First-principles data

NH2 adsorbed on bare C54-TiSi2(001), coverage 0.64 per nm², intact by optB88-vdW (remark: the thin slab distorts; the surface is metastable, as it has a lower form) -> shortest N-Ti bond length between adsorbate and surface 2.25 Å
Mo(NMe2)4 adsorbed on TiN(111), with a full layer of O in the places of the next N, associative (non-dissociative) adsorption at 1.08 nm⁻² by vdW-DF2 (remark: an idealized termination; a bond of the surface opens) -> shortest N-Ti bond length between adsorbate and surface 2.12 Å
W(NtBu)2(NMe2)2 adsorbed on bare anatase TiO2(101), associative (non-dissociative) adsorption at 0.52 nm⁻² by r²SCAN+rVV10 -> shortest N-Ti bond length between adsorbate and surface 2.19 Å, shortest W-O bond length between adsorbate and surface 2.06 Å, maximum adsorption-induced W–N bond length change 0.286 Å, maximum adsorption-induced C–N bond length change 0.037 Å, maximum adsorption-induced C–H bond length change -0.012 Å
N₂O on an otherwise clean Ti(0001) surface, associative (non-dissociative) adsorption at 0.84 nm⁻² by r²SCAN+rVV10 (remark: the slab's magnetism is unchecked; the slab's magnetism is probably much exaggerated; at best metastable, as a reacted form is lower in r2SCAN+rVV10) -> shortest N-Ti bond length between adsorbate and surface 1.96 Å, shortest O-Ti bond length between adsorbate and surface 1.96 Å, maximum adsorption-induced N–O bond length change 0.230 Å, largest N-N bond length change upon adsorption 0.210 Å